DFT results

compound  symmetry  case  method  theoretical E$_{g}$ [eV]  experimental value
tetragonal Cu$_{2}$Sb(001) surface  No. 129  d$_{slab}$ = 18.4 Å  DFT (LDA)  0.00  bulk Cu2Sb (P4/nmm): band gap 0 eV (a metal, no gap)
α-Al  -  -  r²SCAN+D3(BJ)  0.00  band gap 0 eV (a metal, no gap)